Calculated properties

Calculations on the reaction Pb (adatom) + Ge (top layer) → Pb (top layer) + Ge (adatom) (incorporation of an adatom) on clean Ge(001)-(2×1) surface (slab model with a 2.56 nm² lateral cell) with r2SCAN+rVV10 yield a mean length of the Pb atom's bonds to the host (as an adatom) of 2.86 Å and a mean length of the Pb atom's bonds to the host (in the top layer) of 2.83 Å.